DFT results

According to r²SCAN, Cd2MgS3 (space group #44) has a u_rms(S) along a at 298 K of 0.111 Å, an rms displacement u_rms of S along [010] at T = 298 K of 0.112 Å and an rms displacement of S along c at 298 K of 0.113 Å. At the r²SCAN+U level, NiCr3S6O24 (space group #146) shows an rms displacement of Ni along c at 298 K of 0.085 Å, a r.m.s. amplitude of thermal vibration of Ni transverse to the c-axis at T = 298 K of 0.082 Å, an rms displacement of Cr along c at 298 K of 0.071 Å, a r.m.s. amplitude of thermal vibration of Cr transverse to the c-axis at T = 298 K of 0.072 Å, an rms displacement of S along c at 298 K of 0.079 Å and a r.m.s. amplitude of thermal vibration of S transverse to the c-axis at T = 298 K of 0.073 Å. According to r²SCAN+U, V2P3O12 (space group #2) has a u_rms(O) along a at 298 K of 0.101 Å, an rms displacement u_rms of O along [010] at T = 298 K of 0.101 Å and an rms displacement of O along c at 298 K of 0.106 Å. According to r²SCAN, ordered Ba0.5Sr0.5CuSeF (space group #99) has an rms displacement of Se along c at 298 K of 0.121 Å, a r.m.s. amplitude of thermal vibration of Se transverse to the c-axis at T = 298 K of 0.108 Å, an rms displacement of F along c at 298 K of 0.113 Å and a r.m.s. amplitude of thermal vibration of F transverse to the c-axis at T = 298 K of 0.105 Å. At the r²SCAN level, Mg4Sb2O9 (space group P-3c1) shows an rms displacement of Mg along c at 298 K of 0.072 Å, a r.m.s. amplitude of thermal vibration of Mg transverse to the c-axis at T = 298 K of 0.068 Å, an rms displacement of Sb along c at 298 K of 0.051 Å, a r.m.s. amplitude of thermal vibration of Sb transverse to the c-axis at T = 298 K of 0.053 Å, an rms displacement of O along c at 298 K of 0.071 Å and a r.m.s. amplitude of thermal vibration of O transverse to the c-axis at T = 298 K of 0.068 Å. At the r²SCAN level, AuCaAs (space group #194) shows an rms displacement of Ca along c at 298 K of 0.103 Å, a r.m.s. amplitude of thermal vibration of Ca transverse to the c-axis at T = 298 K of 0.116 Å, an rms displacement of Au along c at 298 K of 0.131 Å, a r.m.s. amplitude of thermal vibration of Au transverse to the c-axis at T = 298 K of 0.104 Å, an rms displacement of As along c at 298 K of 0.139 Å and a r.m.s. amplitude of thermal vibration of As transverse to the c-axis at T = 298 K of 0.090 Å. At the r²SCAN+rVV10 level, Bi3Sc4Te (space group #65) shows a u_rms(Sc) along a at 298 K of 0.103 Å, an rms displacement u_rms of Sc along [010] at T = 298 K of 0.104 Å, an rms displacement of Sc along c at 298 K of 0.103 Å, a u_rms(Bi) along a at 298 K of 0.090 Å, an rms displacement u_rms of Bi along [010] at T = 298 K of 0.091 Å and an rms displacement of Bi along c at 298 K of 0.089 Å. According to r²SCAN, Na2Sb4O7 (space group #15) has a u_rms(Na) along a at 298 K of 0.174 Å, an rms displacement u_rms of Na along [010] at T = 298 K of 0.153 Å, an rms displacement of Na along c at 298 K of 0.117 Å, a u_rms(Sb) along a at 298 K of 0.118 Å, an rms displacement u_rms of Sb along [010] at T = 298 K of 0.113 Å and an rms displacement of Sb along c at 298 K of 0.107 Å. At the r²SCAN level, V3Ta2Si (space group #194) shows an rms displacement of Ta along c at 298 K of 0.058 Å, a r.m.s. amplitude of thermal vibration of Ta transverse to the c-axis at T = 298 K of 0.065 Å, an rms displacement of V along c at 298 K of 0.058 Å, a r.m.s. amplitude of thermal vibration of V transverse to the c-axis at T = 298 K of 0.072 Å, an rms displacement of Si along c at 298 K of 0.061 Å and a r.m.s. amplitude of thermal vibration of Si transverse to the c-axis at T = 298 K of 0.077 Å. At the r²SCAN+U level, In2NiGeO6 (space group #146) shows an rms displacement of O along c at 298 K of 0.075 Å and a r.m.s. amplitude of thermal vibration of O transverse to the c-axis at T = 298 K of 0.068 Å. According to r²SCAN, TbLiO2 (space group #62) has a u_rms(O) along a at 298 K of 0.079 Å, an rms displacement u_rms of O along [010] at T = 298 K of 0.080 Å and an rms displacement of O along c at 298 K of 0.077 Å. According to r²SCAN, Al2GaN3 (space group #9) has a u_rms(N) along a at 298 K of 0.059 Å, an rms displacement u_rms of N along [010] at T = 298 K of 0.059 Å and an rms displacement of N along c at 298 K of 0.060 Å.